formula	space group	functional	result
Cs₂CoCrS₄	Fddd	r2SCAN+rVV10	width of the fully spin-polarized energy window below the VBM 0.78 eV; opposite-spin conduction band edge above the CBM 1.16 eV
La2RhIrP2O2	P-4m2	DFT-r2SCAN	ε2^inter(0.5 eV) 8.1; ε2^inter(0.75 eV) 6.0; ε2^inter(1 eV) 5.9; ε2^inter(1.25 eV) 4.5; ε2^inter(1.5 eV) 3.3; ε2^inter(2 eV) 4.6
Ba₂MnS₃F₂	Pnma	DFT-r2SCAN	elastic constant C11 72.5 GPa; elastic constant C12 35.6 GPa; elastic constant C13 21.3 GPa; elastic constant C22 87.6 GPa; elastic constant C23 35.2 GPa; elastic constant C33 58.9 GPa
Li₃NdHo₂Se₆	C2/m	DFT-r2SCAN	splitting of the top two valence bands 0.07 eV
La12Cu5Ga	Immm	DFT-r2SCAN	La 5d orbital occupancy per atom 2.3; La 5d-band center vs. EF (occupied states) -1.33 eV; La 4f orbital occupancy per atom 0.1; La 4f-band center vs. EF (occupied states) -1.12 eV; Cu 3d orbital occupancy per atom 9.7; Cu 3d-band center vs. EF (occupied states) -3.30 eV
Zn₇Al₆	R-3m	DFT-r2SCAN	ε2^inter(0.5 eV) 265; ε2^inter(0.75 eV) 158; ε2^inter(1 eV) 105; ε2^inter(1.25 eV) 78; ε2^inter(1.5 eV) 52; ε2^inter(2 eV) 19
C₁₀H₁₆O₄S₂	P-1	DFT-HSE06	calculated smallest direct band-gap energy Eg,dir 4.88 eV; bandgap calculated with spin–orbit coupling (SOC) 4.76 eV
CsKEu2Bi2	P4mm	r2SCAN+rVV10	cell volume per atom 45 Å^3/atom
Sc₄Rh₅Al	P4/mmm	DFT-r2SCAN	incompressibility 161 GPa
NaCdSb	Pnma	r2SCAN+rVV10	pressure derivative of the band gap -34.8 meV/GPa; calculated volumetric deformation potential of the energy gap 1.30 eV; calculated dE_g^dir/d ln V 1.30 eV; incompressibility K 37.2 GPa
Y2Ru2Zn2C	C2/m	DFT-r2SCAN	elastic constant C11 220 GPa; elastic constant C12 103 GPa; elastic constant C13 64.0 GPa; elastic constant C22 161 GPa; elastic constant C23 96.6 GPa; elastic constant C33 157 GPa
Sr₄Ca₄Mg	I4/mmm	DFT-r2SCAN	elastic constant C11 29.5 GPa; elastic constant C12 2.6 GPa; elastic constant C13 13.2 GPa; elastic constant C33 19.3 GPa; elastic constant C44 11.9 GPa; elastic constant C66 0.7 GPa